Computed values

When a P-for-Si substitution next to a Be-for-Si substitution in 4H-carborundum [P6_3mc, #186] (4H polytype, charge 0, C1 symmetry, atom: the defect's P, with 4 C as neighbours) is calculated with r2SCAN meta-GGA, the largest eigenvalue of the on-site force-constant matrix (all other atoms held fixed) is 32.5 eV/Å², the middle eigenvalue of the on-site force-constant matrix with all other atoms held fixed is 30.1 eV/Å² and the on-site IFC (softest axis, other atoms fixed) is 28.1 eV/Å².